Computed values

RbPdAuCl4 (Imma); DFT-r2SCAN; density: 4.30 g/cc; energy relative to competing phases: 86 meV atom⁻¹; atomization energy per atom: 2.90 eV/atom
YFeCo3B (P6/mmm, no. 191); DFT-r2SCAN; density: 7.31 g/cc; energy relative to competing phases: 74 meV atom⁻¹; atomization energy per atom: 5.11 eV/atom; electronic density of states at the Fermi level N(E_F): 0.69 per eV per atom
LuAgSe2 (P2_12_12_1, no. 19); r2SCAN+D4; density: 7.75 g/cc; energy relative to competing phases: 8 meV atom⁻¹ [measured: density = 7.64 g/cm³ (orthorhombic, AgErSe2 type, X-ray density)]
GdZnSn2 (P4/nmm, no. 129); DFT-r2SCAN; density: 8.09 g/cc; energy relative to competing phases: 23 meV atom⁻¹; atomization energy per atom: 3.48 eV/atom; electronic density of states at the Fermi level N(E_F): 0.40 per eV per atom
Nd2CoAl6 (Fm-3m, no. 225); DFT-PBE; density: 4.90 g/cc; energy relative to competing phases: 30 meV atom⁻¹; electronic density of states at the Fermi level N(E_F): 0.36 per eV per atom
Na3TiOF5 (P21); DFT-r2SCAN; density: 3.03 g/cc; energy relative to competing phases: 2 meV atom⁻¹; atomization energy per atom: 4.75 eV/atom
CuScSiSe4 (I-4); r2SCAN+rVV10; density: 4.48 g/cc; energy relative to competing phases: 137 meV atom⁻¹; atomization energy per atom: 4.26 eV/atom
NaNb(BO3)2 (R-3c); DFT-r2SCAN; density: 3.47 g/cc; energy relative to competing phases: 35 meV atom⁻¹; atomization energy per atom: 6.33 eV/atom